1. Ta2Ag2O7 in #227: HSE06 calculated bandgap energy 0.0 eV